First-principles data

With MACE-MPA-0 (machine-learned potential), we obtain for a tantalum dopant on a titanium site in PdTiGe (P31m) (site fraction 1/9) a substitution energy of 0.91 eV.
Calculations on an aluminum dopant on a magnesium site in Ga2NbMg (P4/mmm) (site fraction 1/8) with r²SCAN+rVV10 yield a substitution energy of -0.10 eV.
Calculations on a gallium dopant on an antimony site (6-fold site) in Sb4Te3 (R-3m) (site fraction 1/16) with HSE06 (remark: doubtful: it includes the strain energy of another functional's geometry) yield a substitution energy of -0.21 eV.
Calculations on a hafnium dopant on a zirconium site in Pt3ZrMg2 (P4/mmm) (site fraction 1/4) with rVV10 (remark: doubtful: it includes the strain energy of another functional's geometry) yield a substitution energy of -0.08 eV.
Calculations on a tellurium dopant on a bismuth site (next to 4 Bi and 4 La) in Bi2GaLa (P6/mmm) (site fraction 1/24) with PBEsol yield a substitution energy of -0.65 eV.
Calculations on Br substituting for S in Rh3Bi2S2 (I213) (1 in 8) with r²SCAN+SOC (remark: doubtful: it includes the strain energy of another functional's geometry) yield a substitution energy of 0.53 eV.
With rVV10, we obtain for a boron dopant on an arsenic site (6-fold site) in As2Se3 (arsenic(III) selenide) (C2/m) (site fraction 1/12) a substitution energy of 0.96 eV.
Calculations on Ge substituting for Ga in V6IrGa (Pm-3) (1 in 4) with r2SCAN yield a substitution energy of -0.37 eV.
With r2SCAN, we obtain for a tin dopant on a vanadium site in VTaO5 (P4/nmm) (site fraction 1/4) (remark: doubtful) a substitution energy of 5.95 eV.
With r2SCAN, we obtain for Re substituting for Cu in Au3Cu (Pm-3m) (1 in 8) a substitution energy of 3.24 eV.
Calculations on a lithium dopant on a platinum site in L12 Pt3Mn (site fraction 1/24) with PBEsol (remark: doubtful) yield a substitution energy of -0.14 eV.
With r2SCAN, we obtain for an arsenic dopant on a sulfur site (next to 3 Sn) in Sn3ZrS4Se4 (C2/m) (site fraction 1/8) a substitution energy of 1.65 eV.